Calculated properties

Task: estimate the r2SCAN+rVV10 result for Al4C2SSe (I-4).
Answer: theoretical E_g^dir 1.827 eV

Q: What does MACE-MPA-0 (machine-learned potential) give for Ag3CuCl4 (No. 121) (under biaxial strain of +3.6% in the (100) plane, other dimensions fixed) (remark: without LO-TO splitting)?
A: The ω_max(Γ) is 191 cm^-1.

Task: estimate the HISS+SOC result for Ta3In (No. 123).
Answer: elastic stiffness constant C13 125.6 GPa, elastic stiffness constant C33 261.4 GPa, elastic stiffness constant C44 115.0 GPa, Hill-averaged Poisson ratio 0.282, longitudinal sound speed in the polycrystalline material 4.527 km s⁻¹ and transverse elastic wave velocity in the polycrystal 2.494 km s⁻¹

Q: What does HSE06 give for MgBeGe2As3P (P1)?
A: The theoretical VBM–CBM gap is 1.33 eV.

Q: What does r2SCAN give for InGa4As5 (No. 44)?
A: The formation energy is -0.44 eV atom⁻¹.

Q: What does PBEsol give for NaMgBN2 (No. 119) ([001] axis strained uniaxially by -1.5%)?
A: The lowest zone-center optical phonon frequency (negative if imaginary) is 167.1 cm^-1, the one-third of the trace of the high-frequency dielectric tensor is 3.107, the directionally averaged long-wavelength refractive index is 1.762 and the Δn (n_e − n_o) is 0.228.

Task: estimate the HSE06 result for Au (No. 166) (remark: doubtful: it includes the strain energy of another functional's geometry).
Answer: ΔE vs. FCC 19.00 meV/atom

Q: What does PBEsol give for KBiSe2 (No. 160) (external pressure of 4.5 GPa)?
A: The static relative permittivity is 24.1.